Task: estimate the r²SCAN ΔSCF result for a Ga atom (neighbours O at 1.86, 1.89, 1.95 and 2.11 Å; H at 1.70 Å; nearest metal Zn at 2.87 Å; 1.7 Å from the defect) at an O vacancy holding one H (charge -1; as H on metal; the missing O was bonded to 3 Ga and 1 Zn; nearest metals Ga at 2.0 Å, Ga at 2.2 Å, Ga at 2.4 Å, Zn at 2.4 Å and Ga at 3.0 Å) in amorphous In-Ga-Zn oxide (In:Ga:Zn = 1:3:2) (remark: not checked against measurements; a learned potential made the glass; it may ionize in a larger cell; metals trap two of the electrons, and in HSE06 such forms are almost never as stable as charge +1; includes a lasting rearrangement of the glass; without the cell's charged background, about 0.2 eV higher per unit of positive charge).
Answer: core-level Ga 2p binding-energy shift (relative to its element's mean in the defect-free film) -0.09 eV

Task: estimate the r²SCAN+rVV10 result for the reaction Si-H* + SiH2Cl2 → Si-SiH2Cl* + HCl (ligand exchange on a hydrogen-ended surface) on Si$_{0.5}$Ge$_{0.5}$(100)-(2×1):H surface (one H per dimer atom) (surface supercell of 1.22 nm²) (remark: one random arrangement of the alloy).
Answer: zero-point correction to the activation barrier (from the adsorbed state) -0.08 eV, zero-point correction to the transition-state energy (relative to the separated reactants) -0.06 eV, zero-point correction to the adsorption energy before reaction 0.02 eV and zero-point correction to the reaction energy (from the separated reactants to the separated products) -0.06 eV

Task: estimate the ωB97M-V//ωB97X-D3(BJ) result for the ionizing electron–Si$_2$H$_5$(NiPr$_2$) collision yielding a rearranged NiPr$_2$ cation, neutral Si$_2$H$_5$ and 2 free electrons in the gas phase (parent molecule: (diisopropylamino)disilane) (remark: not checked against measurements).
Answer: thermochemical threshold energy at 0 K 8.77 eV

Task: estimate the r²SCAN on r²SCAN+rVV10 geometries result for a C atom (in C5H5Ru; bonded to H, 2 C and Ru; one of 5 alike) of the adsorbed product of the step RuCp2 → Ru(C5H5)* + C5H5* on clean Ru(0001) (θ = 0.99 nm⁻²) (remark: the product may have lower forms).
Answer: Bader charge of C (ground state) -0.12 e, Bader charge of C (with the core hole, counting its charge) -1.24 e and adsorbate's gain of Bader electrons with the core hole (which overstates the charge transfer) 0.85

Task: estimate the transition-state theory on rev-vdW-DF2//r²SCAN+rVV10 result for the reaction [C2H2N3]* + Ru(tmm)(CO)3 → [C2H2N3]Ru(tmm)(CO)2* + CO (Ru(tmm)(CO)3 = tricarbonyl(trimethylenemethane)ruthenium) at a full inhibitor layer of 1,2,4-triazole (bound by triazole + OH* → C2H2N3* + H2O; 3.4 per nm²) on amorphous SiO$_2$ surface bearing 4.1 OH groups per nm² (A = 1.45 nm², P = 10 Pa) (remark: not checked against measurements; an unconfirmed saddle; one patch of a glass that a learned potential made; the slab has a lower form; with estimated vibrations).
Answer: log10 of the net rate per site in s⁻¹, ignoring competing reactions (150 °C) -17.2, log10 of the net rate per site in s⁻¹, ignoring competing reactions (250 °C) -14.3 and log10 of the net rate per site in s⁻¹, ignoring competing reactions (350 °C) -12.2

Q: What does r²SCAN+rVV10 give for a free-standing (010) slab of polar orthorhombic (Pca21) HfO$_2$ with 6 cation layers (polar axis: c, adsorbates: none) (remark: this method missed its lab check)?
A: The change from the bulk in the spacing between cation layers 1 and 2 (counted from the surface, mean of both faces) is -3.4 %, the change from the bulk in the spacing between cation layers 2 and 3 (counted from the surface, mean of both faces) is 0.2 % and the change from the bulk in the spacing between cation layers 3 and 4 (counted from the surface, mean of both faces) is -0.7 %.

Task: estimate the r2SCAN result for an O atom (of a hydroxyl; neighbours In at 2.18 Å (which has 6 O), In at 2.23 Å (6 O); H at 0.992 Å; 0.99 Å from the defect) at interstitial H (charge -1; as a hydroxyl; nearest metals Zn at 2.6 Å, In at 2.6 Å, In at 2.7 Å, Ga at 3.0 Å and In at 3.4 Å) in amorphous InGaZnO$_4$ generated with a cooling rate of 270 K/ps (remark: such values missed their lab check; a learned potential made the glass; metals trap two of the electrons, and in HSE06 such forms are almost never as stable as charge +1).
Answer: quadrupole coupling C_Q of ¹⁷O 6.68 MHz and field-gradient asymmetry η 0.38

Q: What does rev-vdW-DF2 give for CH$_3$CH$_2$CH$_3$(ads) on TaSi$_2$(10$\bar{1}$2) with Si termination?
A: The zero-point energy change on adsorption is 0.01 eV, the net Bader charge on the adsorbate is -0.04 e, the work function change on adsorption (one adsorbate per 1.53 nm²) is -0.06 eV and the highest harmonic wavenumber of the adsorbate is 2997 cm-1.

Task: estimate the r²SCAN+rVV10 result for initially clean TiN(100) after adsorption of 2.8 F atoms per nm² (cell area 0.71 nm²) (remark: from a provisional projection).
Answer: mean ICOHP of the intact back bonds to N before the modification (surface Ti bonded to 1 F of the added atoms) -3.52 eV and mean ICOHP of the intact back bonds to N after the modification (surface Ti bonded to 1 F of the added atoms) -2.97 eV

Q: What does ωB97M(2)//PBE0-D3(BJ) give for the gas-phase reaction InH2(SiMe3) → InH + SiHMe3 (remark: not checked against measurements)?
A: The activation enthalpy at 298 K (one step) is 127.2 kJ/mol.

Task: estimate the HSE06 + transition-state theory with a kT/h prefactor result for a dangling bond on a Si atom back-bonded to three O atoms near the interface between nitrided SiO$_2$ and Si(110) (6.1 Å into the amorphous SiO2 from interface 1, total charge 0, reaction: Si• + H2 → Si-H + H) (remark: one path at one site in one model; this method missed its lab check).
Answer: log10 of the zero-point-corrected forward rate per second (at 125 °C) 8.6 and log10 of the zero-point-corrected forward rate per second (at 400 °C) 10.6

Task: estimate the optB88-vdW//rev-vdW-DF2 result for SiH$_3$CH$_2$CHCH$_2$(ads) → CH$_2$CHCH$_2$(ads) + SiH$_3$(ads) on mixed-terminated (Ni/Si) NiSi(111) (remark: not checked against measurements).
Answer: reaction energy (each species adsorbed separately) -0.97 eV

Task: estimate the r2SCAN result for the Al adatom on Al/Pt-terminated fluorite PtAl2(110) (surface reconstruction not considered) (remark: not checked against measurements; this ideal face wouldn't be stable in equilibrium).
Answer: effective formation energy (against the bulk, stoichiometric crystal at 300 °C) -0.45 eV

Q: What does r2SCAN give for an interstitial hydrogen atom in wurtzite gallium(III) nitride (net charge -1 e)?
A: The on-site force constant of H (softest direction) is 5.6 eV/Å², the on-site force constant of H (intermediate direction) is 7.5 eV/Å² and the on-site force constant of H (stiffest direction) is 7.5 eV/Å².

Task: estimate the r²SCAN+rVV10 result for the reaction Ag* + HI(g) + PMe3(g) → AgI(PMe3)(g) + 0.5 H2(g) at the added Ag atom (originally bonded to 3 Ag) on Ag(111) surface with an adatom (cell area 1.80 nm²) (remark: not checked against measurements).
Answer: overall reaction energy per atom removed -1.27 eV

Task: estimate the RPBE ΔSCF on r²SCAN+rVV10 geometries result for an N atom (bonded to O, and to 3 Mo of the surface) of intact adsorbed NO on clean Mo(110) (θ = 0.89 nm⁻²) (remark: not checked against measurements).
Answer: core-level N 1s binding-energy shift (relative to N bonded to 3 H in gaseous NH3, after adding the adsorbate-free surface's work function) -2.96 eV

Task: estimate the HSE06 on r²SCAN geometries result for an O atom (neighbours Zn at 1.95 Å (which has 4 O), Ga at 1.97 Å (4 O), Zn at 2.00 Å (4 O), Ga at 2.01 Å (4 O); 2.06 Å from the defect) at an O vacancy (charge +2; the missing O was bonded to 1 Ga and 2 Zn; nearest metals Ga at 1.8 Å, Zn at 2.1 Å, Zn at 2.2 Å, Ga at 3.2 Å and Zn at 3.5 Å) in amorphous gallium-zinc oxide (1:1 Ga:Zn) (remark: such values missed their lab check; a learned potential made the glass).
Answer: quadrupole coupling C_Q of ¹⁷O 1.81 MHz and field-gradient asymmetry η 0.43

Task: estimate the optB88-vdW//rev-vdW-DF2 result for the reaction MoF6* + H* → MoF5* + HF* on Si-terminated tetragonal MoSi2(112) precovered with 7.3 H per nm² (A = 1.24 nm²) (remark: the same calculation in rev-vdW-DF2 missed its lab check on clean surfaces' barriers; a lower path, on which other bonds change too, may exist; the clean surface's value is doubtful; it binds differently on the clean surface).
Answer: energy of the transition state less that on the clean surface, both relative to the gas 1.11 eV

Task: estimate the ωB97M-V/SMD//B3LYP-D4 with no outer waters result for [Ge(OH)$_5$]⁻ + C$_2$H$_4$O$_2$ = [Ge(C$_2$H$_3$O$_2$)(OH)$_4$]⁻ + H$_2$O (aqueous) (ligand, in any protonation state: acetate) (remark: not checked against measurements, and ωB97M-V/SMD's mean absolute error on binding constants is 8.1 log units).
Answer: log10 of the equilibrium constant at 25 °C 4.7 and standard Gibbs energy of reaction at 25 °C -27.1 kJ/mol

Q: What does r2SCAN give for a free-standing 0.46 nm diameter [100] nanowire of scandium trialuminide [Pm$\bar{3}$m, no. 221] (periodic Al$_3$Sc cell of 4 atoms, current parallel to the wire, at 300 K) (remark: not checked against measurements; magnetic here, unlike the bulk, perhaps spuriously)?
A: The ballistic conductance (Fermi level shifted by -0.2 eV) is 2.01 G₀, the ballistic conductance (Fermi level shifted by -0.1 eV) is 2.00 G₀, the ballistic conductance (Fermi level shifted by +0.1 eV) is 1.52 G₀ and the ballistic conductance (Fermi level shifted by +0.2 eV) is 1.04 G₀.

Task: estimate the PBEsol result for HfO$_2$ (Pca2₁) doped with Ti at 6.25% of the cation sublattice ((111) layer strained biaxially by -2%, random alloy modelled by a single Hf$_{30}$Ti$_2$O$_{64}$ SQS, no domain walls, long axis as 1 and polarization direction as 3, fluorite taken as the nonpolar reference) (remark: not checked against measurements).
Answer: elastic constant C11 433 GPa, elastic constant C22 410 GPa, elastic constant C33 389 GPa, elastic constant C23 139 GPa, elastic constant C13 136 GPa and elastic constant C12 179 GPa

Task: estimate the PBEsol + Boltzmann transport with a constant mean free path result for Y$_2$Pt [Pnma, no. 62] (DFT-r2SCAN optimised structure, b$_0$ < a$_0$ < c$_0$) (remark: not checked against measurements).
Answer: transverse orbital magnetoresistance Δρ/ρ (averaged over three axes, with field times mean free path at 100 T nm) 2.8 %, transverse orbital magnetoresistance Δρ/ρ (averaged over three axes, with field times mean free path at 1000 T nm) 56 %, longitudinal orbital magnetoresistance Δρ/ρ (averaged over three axes, with field times mean free path at 100 T nm) 1.2 % and longitudinal orbital magnetoresistance Δρ/ρ (averaged over three axes, with field times mean free path at 1000 T nm) 19 %

Task: estimate the LAK on r²SCAN geometries result for an O atom (bonded to 3 In and 1 Zn; 3.08 Å from the defect) at an O vacancy (charge 0; the missing O was bonded to 3 In; nearest metals In at 1.3 Å, In at 1.9 Å, In at 2.5 Å, In at 3.6 Å and In at 3.6 Å) in amorphous phase of In-Ga-Zn-O with 10:1:1 cation stoichiometry (remark: such values missed their lab check; a learned potential made the glass; includes a lasting rearrangement of the glass).
Answer: quadrupole coupling C_Q of ¹⁷O 2.20 MHz

Q: What does HSE06 give for polar orthorhombic (Pca21) ZrO2 with Ge on 6.25% of the cation sites and uncompensated vacancies on 3.12% of the O sites (stress-free, one quasi-random Zr30Ge2O62 cell) (remark: not checked against measurements)?
A: The Hill bulk modulus is 175 GPa and the Hill shear modulus is 93 GPa.

Task: estimate the harmonic transition-state theory on optB88-vdW//rev-vdW-DF2 result for the reaction AlH2(N(CH3)3)* → AlH(N(CH3)3)* + H* on Al-terminated γ-TiAl(110) (remark: the same calculation in rev-vdW-DF2 missed its lab check on barriers).
Answer: log10 of the forward rate constant in s⁻¹ (200 °C) 10.9, log10 of the forward rate constant in s⁻¹ (300 °C) 11.2, log10 of the forward rate constant in s⁻¹ (400 °C) 11.5 and log10 of the backward rate constant in s⁻¹ (300 °C, per site at unit coverages) 9.2

Q: What does binary-encounter-Bethe (BEB) theory on Hartree-Fock orbitals with an ωB97M-V threshold give for gaseous BiH2 (name: bismuth dihydride) (remark: not checked against measurements)?
A: The total electron-impact ionization cross section at 10 eV is 0.373 Å², the total electron-impact ionization cross section at 12 eV is 1.07 Å², the total electron-impact ionization cross section at 15 eV is 2.41 Å², the total electron-impact ionization cross section at 20 eV is 3.95 Å², the total electron-impact ionization cross section at 30 eV is 5.60 Å² and the total electron-impact ionization cross section at 50 eV is 6.25 Å².

Q: What does CCSD(T)//ωB97X-D3(BJ) give for the gas-phase dissociative electron attachment e⁻ + InMe2(O2CH) → InMe(O2CH) + CH3⁻ (remark: not checked against measurements)?
A: The thermochemical threshold energy at 0 K is 2.75 eV.

Q: What does ωB97X-D3(BJ) give for gaseous CH2=CMeCOOMe⁻ (doublet, anion of: methyl methacrylate) (remark: the ion is at best metastable)?
A: The highest Hirshfeld spin population on one C atom that bears no H is 0.18 and the Hirshfeld spin population on the CH2 group is 0.48.

Task: estimate the B3LYP-D4/C-PCM with no outer waters result for aqueous [Ag(S2O3)2]³⁻ (linear, singlet, ligand bound by 2 S; ligand, in any protonation state: thiosulfate).
Answer: highest harmonic wavenumber 1109 cm-1

Task: estimate the r²SCAN-D4//ωB97X-D3(BJ) result for the gas-phase dissociation MoCl2(NH2) → MoCl(NH2) + Cl (remark: not checked against measurements).
Answer: bond dissociation energy at 0 K 4.25 eV

Q: What does r²SCAN with HSE06 band edges give for phosphorus substituting for nitrogen in InAl$_7$N$_8$ [Cm, no. 8] (ordered alloy structure, 2a position with 4 bonds to Al averaging 1.94 Å in the host, μ − μ(element) = -1.29 eV for P and -0.2 eV for N) (remark: not checked against measurements)?
A: The formation energy with Fermi level at valence band top (charge +2) is 2.85 eV, the formation energy with Fermi level at valence band top (charge +1) is 3.22 eV, the formation energy with Fermi level at valence band top (charge 0) is 4.21 eV and the formation energy with Fermi level in mid gap is 4.21 eV.

Q: What does LDA on r²SCAN+rVV10 geometries give for an unsupported 8-cation-layer Hf$_{0.5}$Zr$_{0.5}$O$_2$ (001) slab cleaved from the monoclinic P21/c phase (ordering: alternating Hf/Zr planes, in-plane lattice: relaxed, areas: as cut, adsorbates: none) (remark: not checked against measurements)?
A: The surface energy (mean of both faces) is 1.73 J/m², the energy relative to the bulk monoclinic (P21/c) phase is 359.9 meV per cation, the energy of the crystal that it was cut from relative to the bulk monoclinic (P21/c) phase is 0.3 meV per cation and the magnitude of the difference between its faces' vacuum levels is 0.16 eV.